DFT-r2SCAN run on TlNiInF6 (P312), in the unit cell of TlNiGaF6 finished: isotropic shear modulus μ (Hill approximation) = 11.67 GPa, Hill-averaged Young's modulus = 32.95 GPa, elastic constant C11 = 85.89 GPa, elastic constant C12 = 63.70 GPa, elastic constant C13 = 51.99 GPa, elastic constant C33 = 66.02 GPa
DD-PBE0 run on YBrClI (P-1) finished: calculated E_g = 4.23 eV